DFT results

We ran PBEsol on MgPt2Ni (P4/mmm) (spins ferromagnetic) and found that its formation energy is -0.45 eV per atom.
We ran HSE06 on Be3Hg3SeTe5 (P3m1) (-1% uniaxial strain along [0001]) and found that its theoretical lowest direct band-gap energy E_dir is 0.491 eV.
When Fe6PtPd (Fm-3m) is calculated with AM05, the net spin moment is 2.07 μ_B/atom.
When NiCu6 (C2/m) is calculated with GFN1-xTB (tight binding), the atomic volume is 13.7 Å3/atom.
When SiH2Br2 (C2/c) is calculated with rVV10, the theoretical lowest direct band-gap energy E_dir is 4.466 eV.
When NiGeF4 (C2/c) is calculated with HSE06, the net spin moment is 0.33 μ_B/atom.
When GdY2Ag3In3 (Amm2) (+1% biaxial strain in the (001) plane, other dimensions held) is calculated with PBEsol, the mean nearest-neighbour (NN) spacing is 2.930 Å, the minimum first-shell distance around In is 2.822 Å and the longest In bond length in the first coordination shell is 3.470 Å.
We ran SevenNet-0 (machine-learned potential) on Y2Cu2Ge (Cmmm) and found that its lowest zone-center optical phonon frequency (negative if imaginary) is 74.64 cm⁻¹.
When Zn3SSe2 (P3m1) is calculated with PBEsol, the formation energy is -0.70 eV per atom.
When Ir8Ga (I4/mmm) is calculated with GAM, the electronic DOS in a window of about ±0.2 eV centered on the Fermi energy is 1.242 states/eV per atom.
When PtCu2Al3 (P-3m1) is calculated with optB86b-vdW, the formation energy is -0.48 eV per atom.
We ran SCAN on BaCu2TiS4 (I222) (at 3 GPa) and found that its electron band mass is 0.73 m_0.
When Ni2Se3 (R-3) is calculated with PBEsol, the formation energy is -0.33 eV per atom.
When La4InSnGe4 (P4/m) is calculated with optPBE-vdW, the atomic volume is 27.0 Å3/atom.
We ran r2SCAN on Tb2O2Se (I4/mmm) and found that its net spin moment is 2.40 μ_B/atom.
When Hf3VMoC5 (Cm) is calculated with MS0 (remark: doubtful: it includes the strain energy of another functional's geometry), the formation energy is -0.54 eV per atom.